DFT results

| Crystal | Space group | Case | Method | Remark | Result |
|---|---|---|---|---|---|
| PbAg2Pd3 | No. 65 | - | OFR2 | - | ΔH_f -0.16 eV per atom |
| B5NPAs3 | No. 44 | - | HSE06 | - | crystallographic density D_x 4.683 g/cc; average nearest-neighbor distance 1.928 Å; length of lattice vector a 3.193 Å; unit cell dimension b 3.193 Å; lattice parameter c 22.52 Å; B-site bond distance averaged over the first neighbor shell 1.944 Å |
| AlMnLa3S7 | No. 173 | ferromagnetic (0001) sheets with alternating magnetization | vdW-DF | - | magnetic moment 0.00 μB per atom |
| MgCa3O12 | No. 5 | - | optB88-vdW | - | m_h* (harmonic average over directions) 2.333 m_0 |
| AlInGaScN4 | No. 6 | - | HSE06 | - | atomic volume 12.8 Å3/atom |
| Bi2ScO4Cl | No. 123 | - | PBEsol | - | average electron effective mass 0.25 m_0 |
| InBiSe2 | R3m | +1.5% uniaxial strain along [1-100] | rSCAN | - | average electron effective mass 0.22 m_0 |
| neptunium antimonide | No. 123 | - | HSE06 | doubtful: it relaxed to a cell whose proportions differ from the given one's by over 8% | speed of sound (shear waves, polycrystal) 1.693 km/s; θ_D from the mean sound velocity 185.4 K |
| Al8Hf | No. 139 | - | PET-OMat-S (machine-learned potential) | - | elastic stiffness constant C11 123.2 GPa; elastic stiffness constant C12 69.84 GPa; elastic stiffness constant C13 62.63 GPa; elastic stiffness constant C33 144.3 GPa; elastic stiffness constant C44 31.08 GPa |
| NiCo4WNb2 | No. 47 | - | r²SCAN | - | ΔH_f 0.05 eV per atom |
| Zr2GeAs3 | No. 115 | - | PET-MAD-S 1.6 (machine-learned potential) | - | atomic volume 19.2 Å3/atom |
| X2-scandium oxyorthosilicate | No. 15 | (001) biaxial strain, ε_∥ = +1.5%, ε_⊥ = 0 | r²SCAN | - | average nearest-neighbor distance 1.783 Å; shortest O nearest-neighbour distance 1.627 Å; distance from O to its farthest first-shell neighbor 2.381 Å |